HSE06-D3(BJ)//r2SCAN+rVV10 predicts that the reaction [C5H7O2]* + Hf(NMe2)4 → NMe2* + [C5H7O2]Hf(NMe2)3* (Hf(NMe2)4 = tetrakis(dimethylamido)hafnium) at a full inhibitor layer of acetylacetone (enol) (bound by Hacac + OH* → C5H7O2* + H2O; 3.6 per nm²), less one molecule per cell, on amorphous Al₂O₃ with 7.2 OH per 100 Å² of surface (in-plane cell area 1.11 nm²) (remark: not checked against measurements; one patch of a glass that a learned potential made; the slab has a lower form) has a reaction energy to the adsorbed products, relative to the separated reactants of 0.56 eV.
HSE06-D3(BJ)//r2SCAN+rVV10 with a ωB97M-V cluster correction predicts that the etch step H2O2(g) → H2O (near the surface, with no covalent bond to it) + O (on the site's own Si and its neighbour Si), with the surface's Si-Si (the named bond) parted (the first reaction of H2O2 near the Si-Si chain bond of (*Si)(*SiH)SiF2; once the site has reacted with 1 HF) on hydrogen-terminated silicon (110) with one Si-H bond per top-layer atom (A_cell = 1.25 nm²) (remark: not checked against measurements) has a pre-reaction adsorption energy (negative = favorable) of -0.31 eV and an E_rxn (product minus isolated reactants) of -5.74 eV.
r2SCAN on r2SCAN+rVV10 geometries gives the reaction Si-O + CH3OH → Si-OCH3 + H-O of one molecule with one Si-O bond in Si₂₇C₁₈O₄₅H₅₄ supercell representing low-k OSG (SiCOH) with 2 terminal methyls per 3 Si (site selected as typical, Si–O distance 1.62 Å, first shell of 4 O for the attacked Si and 2 Si for the leaving O, Si–O–Si = 145°) (remark: the same calculation in r2SCAN+rVV10 missed its lab check on reaction energies; the glass is a bond-switching model) a product-state energy with the free molecule plus empty glass as the zero of energy (negative = more stable) of 0.38 eV.
transition-state theory on rev-vdW-DF2//r2SCAN+rVV10 gives the reaction [C5H9O2]* + Ru(EtCp)2 → EtCp* + [C5H9O2]Ru(EtCp) (Ru(EtCp)2 = bis(ethylcyclopentadienyl)ruthenium) at a full inhibitor layer of pivalic acid (bound by tBuCOOH + OH* → C5H9O2* + H2O; 0.7 per nm²) on amorphous SiO₂ with a methylated surface, used as a model of SiOCH, having 2.8 Si-CH₃ and 1.4 OH per square nanometer (1.45 nm² surface unit cell, gas-phase pressure of 10 Pa) (remark: not checked against measurements; a higher saddle may lie on the way; from a constrained structure, not a true saddle; one patch of a glass that a learned potential made; the slab may have a lower form; with estimated vibrations) a log10(r_net / s⁻¹) per site at 150 °C, competing reactions neglected of -43.3, a log10(r_net / s⁻¹) per site at 250 °C, competing reactions neglected of -35.3 and a log10(r_net / s⁻¹) per site at 350 °C, competing reactions neglected of -29.8.
r2SCAN ΔSCF gives an O atom (neighbours Zn at 1.93 Å (which has 4 O), Zn at 1.98 Å (4 O), Zn at 1.99 Å (4 O), Zn at 2.00 Å (4 O)) in amorphous In-Ga-Zn oxide (In:Ga:Zn = 1:3:2) (defect-free, quenched sample 7) (remark: not checked against measurements; a learned potential made the glass) an O 1s core-level binding energy shift relative to the O average in the defect-free film of -0.43 eV.
optB88-vdW//rev-vdW-DF2 gives the transfer of one hydrogen atom from Si₃H₈* to the surface, leaving SiH₃SiHSiH₃*, on Ni/Si-terminated NiSi(111) with Si preadsorbed at an areal density of 2.6 nm⁻² (slab cell with a surface area of 1.16 nm²) (remark: the same calculation in rev-vdW-DF2 missed its lab check on clean surfaces' barriers) an energy barrier for the surface reaction from the adsorbed initial state of 0.28 eV, an Ea of the reverse step, with the products adsorbed apart as the reference of 1.09 eV and an energy of the activated complex relative to the reactant in the gas phase of -0.35 eV.
HSE06 ΔSCF gives a Zn atom (bonded to 3 O at 1.84 to 1.95 Å; 1.8 Å from the defect's centre; 1.6 Å into the amorphous InGaZn4O7 from the interface) at an O vacancy with added 2 H (charge +4; 0.1 Å into the amorphous InGaZn4O7 from the interface) in a stack of amorphous InGaZn₄O₇ capped with amorphous Al₂O₃ (remark: atoms' shifts narrowly missed their lab check; one small model of the interface; includes a wider rearrangement of the stack; the passivant doesn't stay bonded at the defect) a Zn 2p binding energy shift with respect to the same atom without the defect of 2.00 eV.
DFT (LDA) predicts that rock salt Al0.83Sc0.17N with Gd on 12.5% of the cation sites (stress-free, one quasi-random Al34Sc8Gd6N48 cell) (remark: the same calculation in r2SCAN+rVV10 missed its lab check) has an energy difference from the wurtzite phase, E − E_wurtzite of 165.4 meV per formula unit.